Calculated properties

Compound & Space group & Case & Theory & E_vac − E_CBM [eV] \\
\hline
hexagonal BiNa3 & P6_3/mmc, no. 194 & (0001) slab, 14.4 Å slab & HSE & 2.65 \\